Formula  Space group  System  Method  Result  experiment
monoclinic PdNi₅  C2/m, #12  -  PBEsol  ρ 9.902 g cm⁻³; mean distance to the closest neighbouring atom 2.452 Å; unit cell dimension a 10.76 Å; unit-cell parameter b 2.542 Å; unit-cell parameter c 5.040 Å; cell angle beta (conventional cell) 103.4 °  -
trigonal Ta₂Sn₃S₁₀  P3̄m1, #164  -  r²SCAN+D3(BJ)  ρ 5.357 g cm⁻³; mean distance to the closest neighbouring atom 2.523 Å; unit cell dimension a 3.544 Å; unit-cell parameter c 29.60 Å; mean distance between the sulfur site and the 3 closest atoms 2.523 Å  -
trigonal Pb₂Ge₃C  P3m1, #156  -  r²SCAN  ρ 7.305 g cm⁻³; mean distance to the closest neighbouring atom 2.318 Å; unit cell dimension a 4.061 Å; unit-cell parameter c 10.25 Å; average distance from the Pb site to its first coordination shell 2.623 Å  -
cubic Cr₆IrRh  Pm3̄, #200  +2% equibiaxial strain in (001)  r²SCAN  ρ 10.14 g cm⁻³; mean distance to the closest neighbouring atom 2.345 Å; minimum first-shell distance around Ir 2.562 Å; longest Ir–neighbour distance in the first coordination sphere 2.605 Å; strain along the (001) plane normal -1.562 %  -
Fe3Al2Ga  P-3m1  -  PBEsol  ρ 6.976 g cm⁻³; mean distance to the closest neighbouring atom 2.456 Å; unit cell dimension a 4.030 Å; unit-cell parameter c 4.930 Å; mean distance between the gallium site and the 8 closest atoms 2.459 Å  -
rhombohedral IrRu₆  R3̄m, #166  -  r²SCAN  ρ 13.88 g cm⁻³; mean distance to the closest neighbouring atom 2.666 Å; unit cell dimension a 2.682 Å; unit-cell parameter c 46.01 Å; mean distance between the ruthenium site and the 12 closest atoms 2.680 Å  -
orthorhombic InAlTe₂  Pnma, #62  -  PBEsol  ρ 5.430 g cm⁻³; mean distance to the closest neighbouring atom 2.755 Å; unit cell dimension a 8.220 Å; unit-cell parameter b 4.372 Å; unit-cell parameter c 13.51 Å; shortest In–X distance (X any atom) 3.151 Å  -
FeAu  R-3m  spins alternating (0001) planes  PBEsol  ρ 14.41 g cm⁻³; mean distance to the closest neighbouring atom 2.713 Å  -
tetragonal Ba₄SnBr₁₀  I4/m, #87  -  HSE06  ρ 4.383 g cm⁻³; mean distance to the closest neighbouring atom 3.250 Å; unit cell dimension a 12.06 Å; unit-cell parameter c 7.637 Å; average distance from the Br site to its first coordination shell 3.579 Å  -
tetragonal MgIn₂SiN₄  I4̄2m, #121  -  r²SCAN  ρ 5.420 g cm⁻³; mean distance to the closest neighbouring atom 1.905 Å; unit cell dimension a 4.785 Å; unit-cell parameter c 9.044 Å; mean distance between the silicon site and the 4 closest atoms 1.764 Å  -
Mo2AlC MAX phase  P63/mmc  -  PBEsol  ρ 7.350 g cm⁻³; mean distance to the closest neighbouring atom 2.269 Å; unit cell dimension a 2.996 Å; unit-cell parameter c 13.42 Å; mean distance between the molybdenum site and the 3 closest atoms 2.103 Å  -
tetragonal Mo₄Ru₃Co  I4/mmm, #139  -  r²SCAN  ρ 10.93 g cm⁻³; mean distance to the closest neighbouring atom 2.689 Å; unit cell dimension a 3.864 Å; unit-cell parameter c 15.18 Å; mean distance between the molybdenum site and the 14 closest atoms 2.868 Å  -
rhombohedral Ta₂Si₃C₂Ge₃  R3m, #160  -  r²SCAN  ρ 6.961 g cm⁻³; mean distance to the closest neighbouring atom 2.141 Å; unit cell dimension a 3.296 Å; unit-cell parameter c 52.34 Å; average distance from the Ta site to its first coordination shell 2.456 Å  -
triclinic Bi₂GaSbTe₆  P1, #1  -  r²SCAN+rVV10  ρ 6.801 g cm⁻³; mean distance to the closest neighbouring atom 2.849 Å; unit cell dimension a 8.487 Å; unit-cell parameter b 8.575 Å; unit-cell parameter c 11.36 Å  -
monoclinic Ag₂CdGeTe₃S  Cm, #8  Cm site ordering, fraction of unlike pairs = 67%  HSE06  ρ 5.679 g cm⁻³; mean distance to the closest neighbouring atom 2.507 Å  -
monoclinic Sc₆InBAl₄N₁₂  Cm, #8  -  r²SCAN  ρ 3.750 g cm⁻³; mean distance to the closest neighbouring atom 1.924 Å; unit cell dimension a 31.63 Å; unit-cell parameter b 3.320 Å; unit-cell parameter c 5.735 Å; cell angle beta (conventional cell) 99.15 °  -
monoclinic CdV₂S₆  C2/m, #12  -  rev-vdW-DF2  ρ 3.984 g cm⁻³; mean distance to the closest neighbouring atom 2.344 Å; unit cell dimension a 12.48 Å; unit-cell parameter b 3.277 Å; unit-cell parameter c 8.409 Å; cell angle beta (conventional cell) 99.75 °  -
K2NiF4-type Rb2ZnF4  I4/mmm  -  HSE06  ρ 4.309 g cm⁻³; mean distance to the closest neighbouring atom 2.281 Å; unit cell dimension a 4.177 Å; unit-cell parameter c 13.79 Å; mean distance between the rubidium site and the 9 closest atoms 2.920 Å  a = 4.104, c = 13.28 Å (K2NiF4 type)
cubic Ta₃VC₄  Pm3̄m, #221  -  r²SCAN  ρ 12.43 g cm⁻³; mean distance to the closest neighbouring atom 2.205 Å; unit cell dimension a 4.410 Å; mean distance between the vanadium site and the 6 closest atoms 2.205 Å  -
tetragonal RuCo₆Ni  P4/mmm, #123  -  r²SCAN  ρ 9.403 g cm⁻³; mean distance to the closest neighbouring atom 2.479 Å; unit cell dimension a 3.583 Å; unit-cell parameter c 7.062 Å; mean distance between the cobalt site and the 12 closest atoms 2.522 Å  -
tetragonal Mo₂RhNi  P4/mmm, #123  -  r²SCAN  ρ 10.68 g cm⁻³; mean distance to the closest neighbouring atom 2.653 Å; unit cell dimension a 2.685 Å; unit-cell parameter c 7.622 Å; mean distance between the nickel site and the 12 closest atoms 2.657 Å  -
tetragonal Ru₄Ga  I4/m, #87  -  PBEsol  ρ 11.66 g cm⁻³; mean distance to the closest neighbouring atom 2.631 Å; unit cell dimension a 5.992 Å; unit-cell parameter c 3.762 Å; mean distance between the ruthenium site and the 12 closest atoms 2.671 Å  -
Y3FeSn  Pm-3m  -  PBEsol  ρ 5.769 g cm⁻³; mean distance to the closest neighbouring atom 2.722 Å; unit cell dimension a 5.027 Å; mean distance between the yttrium site and the 2 closest atoms 2.513 Å  -
monoclinic K₄NiPdSe₄  C2/m, #12  -  HSE06  ρ 3.965 g cm⁻³; mean distance to the closest neighbouring atom 2.783 Å; unit cell dimension a 10.42 Å; unit-cell parameter b 7.445 Å; unit-cell parameter c 7.354 Å; cell angle beta (conventional cell) 110.6 °  -